Task: estimate the DFT-PBEsol result for Mg2Pt3Si (No. 166).
Answer: density of electronic states g(E) within roughly 0.2 eV on either side of the Fermi level 0.259 states/eV per atom, Hill-averaged shear modulus G_H 74.20 GPa, Young's modulus (Voigt–Reuss–Hill average) 194.0 GPa, elastic tensor component C11 298.7 GPa, elastic tensor component C12 105.3 GPa and elastic tensor component C13 97.14 GPa

Task: estimate the DFT-HSE06 result for Ru2Al3 (I4/mmm) (+2% uniaxial strain along [100]).
Answer: calculated band gap 0.00 eV

Task: estimate the PET-OMat-S (machine-learned potential) result for N2TaTi3 (No. 44).
Answer: cell volume per atom 13.0 Å3/atom

Q: What does DFT-r2SCAN give for AgSr2 (No. 139)?
A: The crystallographic density D_x is 4.158 g/cm³, the mean distance to the closest neighbouring atom is 3.378 Å, the cell parameter a is 3.960 Å, the c lattice constant is 14.42 Å and the average Sr-site bond length (9 nearest neighbors) is 3.682 Å.

Task: estimate the PET-MAD-S 1.6 (machine-learned potential) result for Al2GaP2Sb (No. 156).
Answer: formation energy per atom -0.49 eV atom⁻¹

Task: estimate the r2SCAN+D3(BJ)+SOC result for AgCuN2Ti4Zr2 (No. 139).
Answer: cell volume per atom 14.8 Å3/atom

Q: What does DFT-HSE06 give for ordered In0.5Ga0.5S (No. 11) (remark: without LO-TO splitting)?
A: The highest optical phonon frequency at Γ is 431 cm⁻¹.

Task: estimate the DFT-HSE06 result for F5MoNa2O (No. 107).
Answer: magnetization M 0.11 Bohr magnetons per atom

Q: What does DFT-PBEsol give for ordered Ba0.5Sr0.5LaAg4 (No. 71)?
A: The density of electronic states g(E) within roughly 0.4 eV on either side of the Fermi level is 0.629 states/eV per atom, the Hill-averaged shear modulus G_H is 16.29 GPa, the Young's modulus (Voigt–Reuss–Hill average) is 43.83 GPa, the ν_VRH is 0.345, the longitudinal acoustic velocity (polycrystalline average) is 3.048 km s⁻¹ and the transverse elastic wave velocity in the polycrystal is 1.482 km s⁻¹.

Q: What does DFT-HSE06 give for Hf2N6TaTi3 (No. 155)?
A: The calculated band gap is 0.00 eV.

Q: What does DFT-r2SCAN give for AgBTe2 (No. 12) (remark: without LO-TO splitting)?
A: The highest optical phonon frequency at Γ is 979 cm⁻¹.

Task: estimate the DFT-HSE06 result for MgNZr3 (No. 47) (under 4 GPa pressure).
Answer: calculated band gap 0.00 eV

Q: What does DFT-PBEsol give for Sc2AlInO6 (P21/c)?
A: The electron band mass is 0.56 m_0.

Task: estimate the DFT-PBEsol result for In2S3SeZn (No. 8) (remark: doubtful).
Answer: static dielectric constant ε_0 10.5

Task: estimate the r2SCAN+SOC result for AlCo2Pt (No. 119).
Answer: density of electronic states g(E) within roughly 0.2 eV on either side of the Fermi level 0.725 states/eV per atom, maximum spin magnetic moment on a single atom 1.719 Bohr magnetons and largest orbital moment magnitude on any atom 0.078 Bohr magnetons

In the lab, Hf2Ge (I4/mcm) shows a = 6.58, c = 5.37 Å (CuAl2 type).
Q: What does DFT-r2SCAN give for Hf2Ge (I4/mcm)?
A: The cell parameter a is 6.607 Å, the c lattice constant is 5.276 Å, the crystallographic density D_x is 12.39 g/cm³, the mean distance to the closest neighbouring atom is 2.763 Å and the Hf–neighbour distance averaged over the 15 closest atoms is 3.204 Å.